First-principles data

the gas-phase dissociative ionization e⁻ + HfH(NMe2) → Hf(NMe2)⁺ + H + 2 e⁻; B2GP-PLYP-D3(BJ)//ωB97X-D3(BJ) (remark: not checked against measurements; the spin-orbit correction may lower a closed shell slightly too much); thermochemical threshold at 0 K 8.64 eV
diamond cubic Si [Fd-3m], interstitial Ag, charge +1, no free-carrier scattering, 1e20 defects/cm³; PBEsol (partly with r²SCAN force constants) + T-matrix and Boltzmann transport (remark: the same calculation in r2SCAN missed its lab check on dopants that give free carriers); κ_L (300 K, massless defect, IFC perturbation only) 98.8 W m-1 K-1
the reaction cyclo[C(CHCH)CCHCHCHCH]* + O* → cyclo[C(CHCH)CCCHCHCH]* + OH* on Mo(321); r²SCAN+rVV10//rev-vdW-DF2 (remark: the same calculation in rev-vdW-DF2 missed its lab check); activation energy relative to the separately adsorbed reactants 1.14 eV
Ge, C–H complex (C_Ge–Hᵢ), experimental lattice constants, q = -1; r2SCAN meta-GGA (remark: such values missed their lab check; one k-point can split like atoms by about 0.3 eV); initial-state chemical shift of the germanium 2p binding energy for one atom 5.3 Å from the centre of the defect, referenced to the perfect lattice -0.24 eV